{"formula": "YScAl₂N₄", "sg": "C2/m, No. 12", "case": "+2.4% biaxial strain in the (010) plane", "xc": "PBEsol", "remark": "without LO-TO splitting", "highest phonon wavenumber at q = 0 (without LO–TO splitting) [cm-1]": 645}
{"formula": "TaNbBi₂O₁₀", "sg": "Amm2, No. 38", "xc": "PBEsol", "lowest Γ-point phonon frequency excluding acoustic modes (imaginary reported as negative) [cm-1]": 20.31, "direction-averaged optical dielectric constant": 4.888, "long-wavelength index of refraction (isotropic average)": 2.211}